Within r2SCAN meta-GGA, a He interstitial defect (He_i) in orthorhombic RbAlTaO3F3 (space group I212121) is found to have a M_tot(host cell + one He atom) − M_tot(host cell) of 0.00 Bohr magnetons.